Calculations on ordered Ga$_{0.5}$Al$_{0.5}$As (P3m1, #156) with DFT (PBE) yield an atomic volume of 24.0 Å³ per atom.

Calculations on CoNiAl2 (P21) (at 9 GPa) with MEAM (force field) yield an atomic volume of 11.8 Å³ per atom.

With PET-OMAD-S (machine-learned potential), we obtain for Bi$_{4}$Sb (I4/mmm, #139) (remark: without LO-TO splitting) a highest optical phonon frequency at Γ of 75 cm⁻¹.

With r2SCAN meta-GGA, we obtain for Zr$_{2}$NbScH$_{6}$ (Amm2, #38) (P = 1.5 GPa) an average DOS within approximately ±0.2 eV of the Fermi level of 0.504 states/eV per atom.

With AM05, we obtain for ordered Ta$_{2.5}$Nb$_{2.5}$Si$_{3}$ (I$\bar{4}$, #82) (+2.4% biaxial strain parallel to (001), zero out-of-plane strain) an average DOS within approximately ±0.4 eV of the Fermi level of 0.420 states/eV per atom.

Calculations on RuNbB (P$\bar{6}$2m, #189) with PET-OMat-S (machine-learned potential) yield a formation enthalpy of -0.50 eV/atom.

Calculations on MnCl$_{2}$ (C2/m, #12) ((001) in-plane biaxial strain of -3.6%) with rVV10 yield a maximum site-projected spin moment of 4.299 μ_B, an E(ε) − E(0) of 14.61 meV/atom and an average in-plane normal stress (+ tensile, − compressive) of -2.998 GPa.

With r2SCAN meta-GGA, we obtain for Ge2Sb2Se2Te3 (Cm) an atomic volume of 30.5 Å³ per atom.

With HSE06 hybrid DFT, we obtain for a two-dimensional (2D) nanosheet of Ge$_{4}$P$_{2}$BrCl (uniaxial strain ε$_{yy}$ = +6%, y in-plane and ⊥ shortest lattice vector) a calculated direct band gap of 1.946 eV.

Calculations on VHf$_{2}$N$_{3}$ (P2$_{1}$/m, #11) (spin-polarized, FM) with DFT-LDA (remark: doubtful: it includes the strain energy of another functional's geometry) yield a formation enthalpy of -1.88 eV/atom.

With r2SCAN meta-GGA, we obtain for Re$_{3}$P (I$\bar{4}$2m, #121) a density of 17.53 g/cc, a mean nearest-neighbor separation of 2.420 Å, a lattice parameter along the a axis of 9.531 Å, a unit-cell parameter c of 4.918 Å and an average distance from the Re site to its first coordination shell of 2.828 Å.

With PET-OMAD-S (machine-learned potential), we obtain for AlSc$_{2}$N$_{3}$ (Immm, #71) (remark: without LO-TO splitting) a highest optical phonon frequency at Γ of 630 cm⁻¹.

With optB88-vdW, we obtain for ZrSSe (P3m1, #156) a calculated direct band gap of 1.229 eV.

Calculations on FeCuOS (P3m1, #156) with CHGNet 0.3.0 (machine-learned potential) (remark: not the ground state) yield a lowest zone-center optical phonon frequency (negative if imaginary) of 43.20 cm⁻¹.

With r2SCAN meta-GGA, we obtain for TiHfBa$_{3}$O$_{7}$ (I4mm, #107) a formation enthalpy of -3.49 eV/atom.

Calculations on ordered Ta$_{0.5}$Nb$_{0.5}$W (P2/m, #10) with AM05 yield an average DOS within approximately ±0.2 eV of the Fermi level of 0.683 states/eV per atom and a mean carrier speed at the Fermi energy of 5.919 10⁵ m/s.